| Compound | Space group | Theory | ρλ figure of merit for basal-plane transport [10⁻¹⁶ Ω m²] | ρλ along the c-axis [10⁻¹⁶ Ω m²] | Poisson's ratio from the Hill-averaged bulk and shear moduli | Longitudinal acoustic velocity (polycrystalline average) [km s⁻¹] | Polycrystalline transverse sound velocity [km s⁻¹] | Debye temperature from elastic wave velocities [K] |
|---|---|---|---|---|---|---|---|---|
| Ta₂V₃Mo | No. 166 | DFT (PBEsol) | 21.48 | 16.44 | 0.338 | 5.463 | 2.702 | 365.1 |